Calculated properties

Compound; Symmetry; Case; observed; Method; Remark; Result
cubic Mn₂FeAl; Fm3̄m, no. 225; -; -; WC; not the ground state; "density of states within about 0.4 eV of the Fermi energy 1.138 states/eV per atom; spin polarization ratio near the Fermi energy 27.21 %; maximum local spin moment 2.458 μ_B"
monoclinic ZrO₂(110) surface; P2₁/c, no. 14; 7.3 Å slab; ZrO2 (monoclinic, P21/c): mean surface energy = 1.9 J/m² (surface enthalpy, derived from experimental data); hybrid DFT (HSE06); -; surface energy σ 1.29 J m-2
orthorhombic Co₂PtNi₃(010) surface; Amm2, no. 38; 5.1 Å slab; -; optPBE-vdW; doubtful: it includes the strain energy of another functional's geometry; surface energy σ 2.21 J m-2
Sc4Sb3Se; Pmm2; Te substituting for Se, 1 in 4; -; rMS-RPBEl; doubtful: it includes the strain energy of another functional's geometry; energy of substitution 0.50 eV
trigonal ZrNiAuAl; P3̄m1, no. 164; -; -; r²SCAN+SOC; -; density of states within about 0.2 eV of the Fermi energy 0.460 states/eV per atom
trigonal GaB₂P₂Sb(112̄0) surface; P3m1, no. 156; 9.0 Å slab; -; hybrid DFT (HSE06); -; IP 5.18 eV
orthorhombic MgZnO₂(100) surface; Pmmn, no. 59; 7.5 Å slab; -; rigid-ion Morse (force field); -; surface energy σ 1.98 J m-2
Sc4Rh3Cu; P4/mmm; (110) surface, 4.5 Å film; -; r²SCAN+SOC; -; density of states within about 0.2 eV of the Fermi energy 0.509 states/eV per atom